Crystal, System, Functional, Remark, Energy of the segregated solute minus that of the solute on a substitutional site in bulk TiSi2 [eV]
"TiSi2 (Strukturbericht C54), (131) twin boundary, Si on Ti site", "substituting for Ti 0.8 Å from the boundary plane, one antisite atom per 0.73 nm², with a the shortest axis and c the longest", r2SCAN, not checked against measurements, -0.49